* CoIr in P-6m2, hexagonal: r2SCAN cobalt 3d occupation number per atom 7.6, EF-referenced center of mass of the occupied Co 3d partial DOS -2.74 eV, iridium 5d occupation number per atom 8.0, EF-referenced center of mass of the occupied Ir 5d partial DOS -3.61 eV
* Rh2AuAl in P4/mmm, tetragonal: r2SCAN Rh-site Vzz 2.30 ×10²¹ V/m², (Vxx − Vyy)/Vzz at the Rh site 0.00, Al-site Vzz -0.09 ×10²¹ V/m², (Vxx − Vyy)/Vzz at the Al site 0.00, Al quadrupolar coupling magnitude 0.321 MHz, maximum aluminum nuclear quadrupole resonance (NQR) frequency 0.096 MHz
* Sc5Ru4Pb in P4/mmm, tetragonal: r2SCAN dNN(Sc–Ru) 2.69 angstrom, dNN(Sc–Pb) 3.21 angstrom
* La2RuIr3Sb4 in P-4m2, tetragonal: r2SCAN ħω_p (intraband, unscreened) 3.23 eV, smallest principal Drude plasma energy ħω_p 2.18 eV, lowest bulk plasmon energy 16.20 eV, solar energy absorption of an opaque layer 51 %, VLT (10 nm film) 28 %, energy width ΔE of the hyperbolic window 0.00 eV
* YNi2Al in R-3m, rhombohedral: r2SCAN imaginary part of the interband dielectric function at 3 eV 8.2, imaginary part of the interband dielectric function at 5 eV 6.3
* Zn2SnAs3 in Cc, monoclinic: r2SCAN+rVV10 second-order elastic constant C11 101 GPa, second-order elastic constant C12 48.7 GPa, second-order elastic constant C13 45.9 GPa, second-order elastic constant C22 97.7 GPa, second-order elastic constant C23 47.0 GPa, second-order elastic constant C33 103 GPa
* Pb3Ga3Ge2SbO14 in P321, trigonal: r2SCAN lead 6s occupation number per atom 1.9, normalized first moment of the occupied Pb 6s projected density of states about the VBM -5.21 eV, lead 6p occupation number per atom 0.8, normalized first moment of the occupied Pb 6p projected density of states about the VBM -2.91 eV, gallium 4s occupation number per atom 0.5, normalized first moment of the occupied Ga 4s projected density of states about the VBM -6.14 eV
* AgPd2Te4 in P2/m, monoclinic: r2SCAN+rVV10 4d-projected local density of states at the Fermi level per eV per silver atom 0.060, 4d-projected local density of states at the Fermi level per eV per palladium atom 0.31, 5s-projected local density of states at the Fermi level per eV per tellurium atom 0.030, 5p-projected local density of states at the Fermi level per eV per tellurium atom 0.44
* ScZrIrPt in F-43m: r2SCAN real part ε1 of the complex permittivity for 633 nm light -7.4, imaginary dielectric function ε2(633 nm) 6.6
* YPd5Al in P4/mmm: r2SCAN formation energy from the elements -0.78 eV per atom
* Ta5V in Cmcm: r2SCAN reflectance (λ = 450 nm) 61 %, reflectance (λ = 550 nm) 61 %, reflectance (λ = 633 nm) 60 %, reflectance (λ = 650 nm) 60 %
* YHfCu in Cmcm, orthorhombic: r2SCAN second-order elastic constant C44 48.1 GPa, second-order elastic constant C55 46.2 GPa, second-order elastic constant C66 35.3 GPa
* MgGaAlO4 in P4122: r2SCAN modulus of rigidity (G) 95.7 GPa, E-modulus 246 GPa, Poisson's ratio σ 0.29, density 4.44 g/cm³, bulk modulus B 193 GPa, universal anisotropy index (5G_V/GR + KV/KR − 6) 1.0
* Pu2Ru2CP2 in C2/m: r2SCAN Ru-site Vzz -1.31 ×10²¹ V/m², (Vxx − Vyy)/Vzz at the Ru site 0.38, Ru quadrupolar coupling magnitude 14.6 MHz, maximum ruthenium nuclear quadrupole resonance (NQR) frequency 4.25 MHz, C-site Vzz -2.57 ×10²¹ V/m², (Vxx − Vyy)/Vzz at the C site 0.05
* EuB2S4 in P2_1/c, monoclinic, 151Eu Mössbauer spectrum: r2SCAN Eu Mössbauer isomer shift with respect to EuF3 -13.4 mm/s, eQV_zz(Eu) -8.33 mm/s, Eu-site Vzz -6.63 ×10²¹ V/m², (Vxx − Vyy)/Vzz at the Eu site 0.34
* C18H20CdN6O8 in P-1: r2SCAN + SOC valence-band spin splitting 0.00 meV, linear spin-splitting coefficient for holes 0.00 eV Å, spin-orbit-induced spin splitting in the conduction band 0.00 meV, conduction band spin splitting parameter αc 0.00 eV Å
* Ag5Au in P4/mmm: r2SCAN distance between nearest silver atoms 2.90 angstrom, distance between nearest gold atoms 2.90 angstrom
* Ca4RhCu in C2/c, monoclinic: r2SCAN average partial charge on calcium by Bader partitioning 1.15 e, average partial charge on rhodium by Bader partitioning -2.35 e, average partial charge on copper by Bader partitioning -2.25 e
* Mn2CrGa in P4/mmm, tetragonal: r2SCAN total magnetic moment per atom 1.04 μB per atom
* WNi3Pt4 in I4/mmm, tetragonal: r2SCAN total magnetic moment per atom 0.00 μB per atom
* NbO2F in P-1: r2SCAN shifted to the HSE06 gap RI at 589 nm (vibration direction 45° from b) 1.75, refractive index n at 37° from [100] (λ = 589 nm) 2.18, RI at 589 nm (vibration direction 46° from b) 2.32
* K3CeU2Se6 in C2/m, monoclinic: r2SCAN+rVV10 potassium 3p occupation number per atom 6.0, normalized first moment of the occupied K 3p projected density of states about the VBM -14.89 eV, cerium 5d occupation number per atom 1.7, cerium 4f occupation number per atom 1.3, normalized first moment of the occupied Ce 4f projected density of states about the VBM -0.49 eV, uranium 6d occupation number per atom 2.0
* SrIr6SiSb3 in P-6m2, hexagonal: r2SCAN ⟨ε2^inter⟩ (800–2500 nm) 24
* Ra3Tc2O8 in R-3m, rhombohedral: r2SCAN dNN(Tc–O) 1.81 angstrom, dNN(Ra–O) 2.67 angstrom